First-principles data

* lithium iron nickel oxide Li₂FeNiO₄ [I4̄m2, tetragonal]: DFT (PBEsol) formation energy -1.50 eV per atom
* Ti₄Cr₄CN₇ [Amm2, orthorhombic]: DFT (PBE) (remark: doubtful: it includes the strain energy of another functional's geometry) formation energy -1.22 eV per atom
* La₂CdSn intermetallic [Amm2, orthorhombic]: DFT (PBE) formation energy -0.55 eV per atom
* gadolinium gallium oxide GdGaO₃ [R3c, rhombohedral]: DFT (PBE) formation energy -2.60 eV per atom